First-principles data

formula & symmetry & case & method & remark & result \\
\hline
CsGaCl3(010) surface & P-1, no. 2 & 13.3 Å film & r2SCAN-L & - & electron affinity χ 1.81 eV \\
Sr2Au4AgSn3 & P-4m2, no. 115 & neutral Sr-on-Sn antisite (5-fold site), 30-atom cell, from the pure elements & r2SCAN & - & E_f 0.45 eV \\
SrPdZnSn2 & - & (100) film, about 9 Å thick (on the ordered crystal's own axes) & LDA & - & workfunction 3.79 eV \\
SnPO3F & P21/c & - & r2SCAN+rVV10 & - & formation energy per atom -2.28 eV atom⁻¹ \\
Cu3AgGe2S6 & P1, no. 1 & - & r2SCAN & - & crystal density 4.589 g/cm3; ⟨d_NN⟩ 2.262 Å; lattice constant a 6.481 Å; b lattice parameter 6.491 Å; c lattice constant 6.586 Å; mean Cu–neighbor distance (4 nearest neighbors) 2.299 Å \\
ScTi2N3(010) surface & Immm, no. 71 & 8.6 Å film & LDA & doubtful: it includes the strain energy of another functional's geometry & surface energy per unit area 1.66 J/m^2 \\
Sc2Ni6Si & - & slab cut parallel to the (0001) plane, about 11 Å thick (on the ordered crystal's own axes), with Pd for the outermost Ni & HISS & - & workfunction 4.36 eV \\
AgCu3 & P4/nmm, no. 129 & - & EAM (force field) & - & volume 13.2 A^3/atom \\
Ir2Ni & Pnma, no. 62 & neutral vacant Ir site (site 1 of 2), 24-atom cell, Ir-rich & r2SCAN & - & E_f 1.53 eV \\
MgZnSSe & R3m & - & PBEsol & - & formation energy per atom -1.03 eV atom⁻¹ \\
CaCu3O4 & Cmmm, no. 65 & - & MACE-MPA-0 (machine-learned potential) & - & Hill shear modulus 42.58 GPa; Young's modulus (Voigt–Reuss–Hill average) 111.3 GPa; VRH Poisson's ratio 0.307 \\
CoAg3Cu2(100) surface & C2/m, no. 12 & 12.3 Å film & HSE12 & doubtful & workfunction 4.10 eV \\
PdAu3(10-10) surface & P6_3/mmc, no. 194 & 9.8 Å film & optB86b-vdW & doubtful: it includes the strain energy of another functional's geometry & surface energy per unit area 1.27 J/m^2 \\
Li2Pb2S3 & C2/m, no. 12 & - & LDA & doubtful: it relaxed to a cell whose proportions differ from the given one's by over 8% & hole eff. mass (directional harmonic avg.) 0.534 m_0 \\
Al2Se5 & C2/m, no. 12 & 2D slab, 4 layers & HSE06+D3 & - & ⟨d_NN⟩ 2.404 Å; vertical height h between the lowest and highest atoms 22.77 Å; average interlayer distance d 6.431 Å \\
Mg2Au9Ag & P4/mmm, no. 123 & Mg-site Cd, 1 in 4 & MACE-MPA-0 (machine-learned potential) & - & substitution energy E_sub 1.09 eV \\
NbNi4P2(001) surface & P4_2/mnm, no. 136 & 8.8 Å film & r2SCAN & - & workfunction 4.70 eV \\
Pb4S3Se(100) surface & Pmmn, no. 59 & 10.5 Å film & WC & doubtful: it includes the strain energy of another functional's geometry & surface energy per unit area 0.61 J/m^2 \\
V2Ru3Ir3 & P-6m2, no. 187 & Ir-site Au, 1 in 9 & HSE06 & - & mean density of states in a window of roughly ±0.4 eV centred on E_F 0.642 states/eV per atom \\
gray tin (Sn) & - & substitutional Ca atom, 1 in 32 & HSEsol & - & mean density of states in a window of roughly ±0.4 eV centred on E_F 0.214 states/eV per atom \\
BSe & P-3m1, no. 164 & 2D slab, 1 layer & HSEsol & - & computed direct gap E_g,dir 4.296 eV \\
AlGa3O4 & C2, no. 5 & - & LDA & doubtful: it includes the strain energy of another functional's geometry & formation energy per atom -2.02 eV atom⁻¹ \\
LaLu3Ni4Sn2 & Amm2, no. 38 & - & PET-OMat-S (machine-learned potential) & - & volume 19.6 A^3/atom \\
WCr(110) surface & Pm-3m, no. 221 & 4.2 Å film & PBEsol+DMFT & - & largest paramagnetic-state d-shell local moment at long times 0.333 μB; highest instantaneous on-site magnetic moment of the d electrons 1.983 μB; quasiparticle mass enhancement 1/Z 1.233 \\
In2AuCoSb2 & R-3m & (11-20) surface, 4.4 Å film & r2SCAN+rVV10 & - & workfunction 4.44 eV \\
Cd4SSe3 & Pmm2, no. 25 & Cd-site Bi (next to 1 S and 3 Se), 1 in 16 & LDA & - & computed maximum bandgap in the neighbourhood of the Fermi energy 0.824 eV; computed energy separation between the highest filled and lowest empty states 0.000 eV \\
K2CaSn2S4 & C2/m & neutral Ca interstitial, 27-atom cell, from the pure elements & LDA & doubtful: it includes the strain energy of another functional's geometry & E_f -1.68 eV \\
pyrite-type RuS2 & Pa-3, no. 205 & S-site Cl, 1 in 16 & PBEsol & doubtful: the moment doesn't fit the electron count, so bands are partly filled on this k-mesh & total spin magnetic moment of the cell 0.530 μB; maximum site-projected spin moment 0.136 μB \\
Y4AuAg3 & P4/mmm & neutral Ag interstitial, 32-atom cell & PBEsol & - & mean density of states in a window of roughly ±0.4 eV centred on E_F 0.712 states/eV per atom \\
Ca3Al2Si2(010) surface & Immm, no. 71 & 4.5 Å film & r2SCAN & - & surface energy per unit area 0.91 J/m^2 \\
HfNb2Ge & Cmcm, no. 63 & - & PBEsol & - & mean density of states in a window of roughly ±0.2 eV centred on E_F 0.581 states/eV per atom; Hill shear modulus 64.07 GPa; Young's modulus (Voigt–Reuss–Hill average) 170.3 GPa; VRH Poisson's ratio 0.330; longitudinal sound velocity v_l (polycrystalline) 4.972 km/s; polycrystalline transverse sound velocity 2.507 km/s \\
In3GaN4 & P-4m2, no. 115 & Ga-site Pb, 1 in 8 & SCAN+rVV10 & doubtful: the moment doesn't fit the electron count, so bands are partly filled on this k-mesh & computed energy separation between the highest filled and lowest empty states 0.000 eV \\